{"compound": "Sn₂GeSi", "space_group": "P3m1", "system": "at 4.5 GPa", "method": "RPBE", "lowest ω_opt(Γ) (< 0 if imaginary) [1/cm]": 35.96}
{"compound": "NaTl-type LiGa", "method": "PBEsol", "lowest ω_opt(Γ) (< 0 if imaginary) [1/cm]": 175.4}
{"compound": "CdZn₃O₄", "space_group": "P3m1", "system": "on the lattice of MgZn3O4", "method": "MACE-MPA-0 (machine-learned potential)", "lowest ω_opt(Γ) (< 0 if imaginary) [1/cm]": 34.89}
{"compound": "MoSi2-type Au₂Al", "system": "-3% uniaxial strain along [001], other dimensions held", "method": "PBEsol", "lowest ω_opt(Γ) (< 0 if imaginary) [1/cm]": 106.5}